Computed values

Co₈Cu₄SiSn₃ (R3̄m), at p = 2 GPa; vdW-DF2; near-EF spin polarization -2.39 %; maximum site-projected spin moment 0.147 Bohr magnetons
HoFe3B2 (P6/mmm); HISS; near-EF spin polarization -60.30 %; maximum site-projected spin moment 3.196 Bohr magnetons
S₆Ti₂W (P3̄1m); SCAN (remark: doubtful); near-EF spin polarization 52.70 %
BaO₈V₃ (C2/m), +1% equibiaxial strain in (001); PBEsol; near-EF spin polarization 76.57 %; maximum site-projected spin moment 0.804 Bohr magnetons; E_strained − E_unstrained 0.694 meV per atom; direction-averaged in-plane stress σip (positive for tension) 1.011 GPa
copper(I) gallium oxide (Pm); r²SCAN-L; near-EF spin polarization -15.40 %; maximum site-projected spin moment 0.126 Bohr magnetons
O₈Ti₃W (Immm), +1.2% equibiaxial strain in (001); r2SCAN; near-EF spin polarization 62.89 %; maximum site-projected spin moment 0.974 Bohr magnetons; E_strained − E_unstrained 5.121 meV per atom; direction-averaged in-plane stress σip (positive for tension) 6.603 GPa
Hf₂S₂Se₄V (Cm), +2% equibiaxial strain in (001); vdW-DF2; near-EF spin polarization 82.75 %; maximum site-projected spin moment 1.229 Bohr magnetons
Sc8Ru2ZnCd (I4/mmm), on the lattice of Sc8Ru2ZnCu; PBEsol; near-EF spin polarization 9.37 %
CoNi₉Sn₂ (P4/mmm); r2SCAN; near-EF spin polarization -53.16 %; maximum site-projected spin moment 2.161 Bohr magnetons
AgEuPt₄ (F4̄3m); PBEsol (remark: not the ground state); near-EF spin polarization 64.73 %; Voigt–Reuss–Hill shear modulus 77.29 GPa; aggregate Young's modulus Y (VRH) 202.3 GPa; single-crystal elastic constant C11 256.0 GPa; single-crystal elastic constant C12 136.2 GPa; single-crystal elastic constant C44 91.68 GPa
CaSe₄V₂ (Pnma); optB88-vdW; near-EF spin polarization 99.24 %; maximum site-projected spin moment 2.173 Bohr magnetons
Ba₂BiDyO₆ (Fm3̄m), at p = 8 GPa; PBEsol; near-EF spin polarization -98.16 %; maximum site-projected spin moment 4.893 Bohr magnetons
CeCu₂Pb₂ (I4/mmm); PBEsol; near-EF spin polarization 87.39 %; maximum site-projected spin moment 0.796 Bohr magnetons
Au₂CrPt₉ (P4/mmm), using the CrPt₉Cu₂ cell parameters; PBEsol; near-EF spin polarization 16.74 %
BiEuLi (P6₃/mmc), using the LiBaBi cell parameters; r2SCAN; near-EF spin polarization 99.90 %; maximum site-projected spin moment 6.616 Bohr magnetons
VSe5 (Cmcm), spins ferromagnetic; rev-vdW-DF2; near-EF spin polarization 59.49 %; maximum site-projected spin moment 1.066 Bohr magnetons